At the GGA-PBEsol level, the (010) face of monoclinic WSi₃C₄ (Cm, No. 8) (4.6 Å thick film) shows an ionization energy of 4.94 eV.